- monoclinic Hf0.5Zr0.5O2, space group P21/c, doped with calcium (6.25% of cation sites) and containing 3.12% compensating oxygen vacancies, epitaxially strained to the (001) plane of the polar phase at -2% biaxial strain, in its own lowest-energy orientation, single Hf15Zr15Ca2O62 SQS: LDA (remark: not checked against measurements) pseudocubic short-axis length 4.902 Å, pseudocubic lattice parameter bpc, with apc ≤ bpc ≤ cpc 5.097 Å, long-axis lattice parameter of the pseudocubic cell 5.327 Å
- antipolar Pbca Hf0.5Zr0.5O2 co-doped with 6.25% La and 6.25% Ga on the cation sublattice and charge-compensated by 3.12% vacancies on the O sublattice, σ = 0, single SQS configuration, Hf14Zr14La2Ga2O62: r²SCAN+rVV10 (remark: not checked against measurements) pseudocubic short-axis length 5.053 Å, pseudocubic lattice parameter bpc, with apc ≤ bpc ≤ cpc 5.121 Å, long-axis lattice parameter of the pseudocubic cell 5.213 Å
- Ca-doped, O-deficient tetragonal HfO2 (P42/nmc) with Ca on 3.12% of cation sites and compensating vacancies on 1.56% of O sites, epitaxially strained to the (111) plane of the polar phase at +3% biaxial strain, in its own lowest-energy orientation, single Hf31CaO63 SQS: LDA (remark: not checked against measurements; the tetragonal cell is distorted, and is tetragonal only on average) pseudocubic short-axis length 5.053 Å, pseudocubic lattice parameter bpc, with apc ≤ bpc ≤ cpc 5.092 Å, long-axis lattice parameter of the pseudocubic cell 5.140 Å
- monoclinic (P21/c) HfO2 with Si on 12.5% of the cation sites, with the dopants filling adjacent cation planes in turn, normal to the polar phase's b axis, stress-free, Hf28Si4O64 cell: PBEsol (remark: not checked against measurements; the monoclinic phase is strongly distorted) pseudocubic short-axis length 5.010 Å, pseudocubic lattice parameter bpc, with apc ≤ bpc ≤ cpc 5.076 Å, long-axis lattice parameter of the pseudocubic cell 5.314 Å
- (La, Mo) co-doped monoclinic HfO2 (P21/c) with 6.25% La and 3.12% Mo on the cation sites, σ = 0, single SQS configuration, Hf29La2MoO64: r²SCAN+rVV10 (remark: not checked against measurements) pseudocubic short-axis length 5.127 Å, pseudocubic lattice parameter bpc, with apc ≤ bpc ≤ cpc 5.219 Å, long-axis lattice parameter of the pseudocubic cell 5.285 Å
- aluminum-doped HfO2 in the polar Pca2_1 phase, Al on 6.25% of cation sites with compensating V_O on 1.56% of O sites, epitaxially strained to the (111) plane of the polar phase at 0% biaxial strain, in its own lowest-energy orientation, single Hf30Al2O63 SQS: r²SCAN+rVV10 (remark: not checked against measurements) pseudocubic short-axis length 4.998 Å, pseudocubic lattice parameter bpc, with apc ≤ bpc ≤ cpc 5.023 Å, long-axis lattice parameter of the pseudocubic cell 5.227 Å
- tetragonal (P42/nmc) Hf0.5Zr0.5O2 co-doped with Ga on 6.25% and Sc on 6.25% of the cation sites, with compensating vacancies on 3.12% of the O sites, σ = 0, single SQS configuration, Hf14Zr14Ga2Sc2O62: PBEsol (remark: not checked against measurements) pseudocubic short-axis length 5.059 Å, pseudocubic lattice parameter bpc, with apc ≤ bpc ≤ cpc 5.073 Å, long-axis lattice parameter of the pseudocubic cell 5.076 Å
- tetragonal (P42/nmc) Hf0.5Zr0.5O2 co-doped with La on 3.12% and Ga on 3.12% of the cation sites, with compensating vacancies on 1.56% of the O sites, σ = 0, single SQS configuration, Hf15Zr15LaGaO63: PBEsol (remark: not checked against measurements) pseudocubic short-axis length 5.074 Å, pseudocubic lattice parameter bpc, with apc ≤ bpc ≤ cpc 5.083 Å, long-axis lattice parameter of the pseudocubic cell 5.174 Å